Simulation summary

Na$_{8}$Si$_{7}$O$_{18}$ in R$\bar{3}$m, No. 166, O vacancy, Wyck. 18h, x/a = 0.08, y/b = 0.92, z/c = 0.09 | DD-RSH-CAM (remark: The perfect crystal gains by a distortion that a defect or a carrier set off in another calculation, so it is probably unstable at 0 K, and these numbers are for the undistorted form) | trap level E$_{t}$ − E$_{v}$ (2−/−) 9.02 eV | trap depth E$_{c}$ − E$_{t}$ (2−/−) 0.22 eV